Calculated properties

compound, system, theory, remark, ⁷¹Ga QCC (C_Q) [MHz]
a-InGaZnO (In:Ga:Zn = 1:2:1), "Ga atom (bonded to 5 O; 3.87 Å from the defect) at an O vacancy holding two H (charge 0; as two H on metals; the missing O was bonded to 3 In; nearest metals In at 2.1 Å, In at 2.1 Å, In at 2.1 Å, Ga at 3.2 Å and Zn at 3.7 Å)", LAK on r²SCAN geometries, such values missed their lab check; a learned potential made the glass, -10.1
"a-InGaZnO4 (low density, 4.75 g/cc)", "Ga atom (bonded to 5 O; 3.58 Å from the defect) at an O vacancy (charge +2; the missing O was bonded to 3 In; nearest metals In at 2.3 Å, In at 2.5 Å, In at 2.7 Å, Ga at 3.2 Å and Ga at 3.6 Å)", LAK on r²SCAN geometries, such values missed their lab check; a learned potential made the glass, -13.4